Simulation summary

According to vdW-DF-cx, the (1 0 0) AuPS₄ surface (I4̄, tetragonal) (16.4 Å film) (remark: doubtful: it includes the strain energy of another functional's geometry) has a surface energy of -0.1 J/m^2.
At the PBE level, the (100) surface of TiMoGe2Si2 (C2) (8.4 Å film) shows a surface energy of 1.5 J/m^2.
According to PBEsol, the (0 0 1) rock-salt LuS surface (15.9 Å film) has a surface energy of 0.7 J/m^2.
At the PET-MAD-S 1.6 (machine-learned potential) level, the (11-20) surface of Zn4SSe2Te (P3m1) (4.1 Å film) shows a surface energy of 0.3 J/m^2.
According to PBEsol, the (11-20) surface of AuInTe2 (P3m1) (6.8 Å film) has a surface energy of 0.2 J/m^2.
At the LDA level, the (1 0 0) Sc₃In₂N₅ surface (C2/m, monoclinic) (13.8 Å film) (remark: doubtful: it includes the strain energy of another functional's geometry) shows a surface energy of 2.6 J/m^2.
According to r²SCAN, the (1 1 0) cubic AlN surface (F4̄3m, cubic) (9.3 Å film) (remark: doubtful: it includes the strain energy of another functional's geometry) has a surface energy of 2.5 J/m^2.
At the PBEsol level, the (0 1 0) ZrTiO₄ surface (Pc, monoclinic) (9.9 Å film) shows a surface energy of 0.9 J/m^2.
At the SevenNet-l3i5 (machine-learned potential) level, the (1 0 0) Mg₅ZnO₆ surface (C2/m, monoclinic) (6.3 Å film) shows a surface energy of 0.9 J/m^2.
According to PET-OMat-S (machine-learned potential), the (3 1 1) Mo surface (4.7 Å film) has a surface energy of 2.9 J/m^2. Experiment gives Mo (bcc, Im-3m) a mean surface energy of 2.2 J/m².
At the PBE+D3(BJ) level, the (1 1 0) pyrite-type ZnSe₂ surface (8.8 Å film) (remark: doubtful: it includes the strain energy of another functional's geometry) shows a surface energy of 0.6 J/m^2.
At the PBEsol level, the (0001) surface plane of geikielite (MgTiO₃) (9.2 Å film) shows a surface energy of 1.1 J/m^2.
At the PET-OMat-S+D3(BJ) (machine-learned potential) level, the (101̄0) Ga₃PAs₂ surface (P6₃mc, hexagonal) (10.2 Å film) shows a surface energy of 0.8 J/m^2.
At the LDA level, the (1 1 1) L12 LuGa₃ surface (12.0 Å film) (remark: doubtful: it includes the strain energy of another functional's geometry) shows a surface energy of 1.2 J/m^2.
According to PET-MAD-S 1.6 (machine-learned potential), the (1 0 1) CuAl2-type AgIn₂ surface (6.7 Å film) has a surface energy of 0.6 J/m^2.
According to PBEsol, the (1 1 0) CoFe₃ surface (P4/mmm, tetragonal) (7.9 Å film) has a surface energy of 2.8 J/m^2.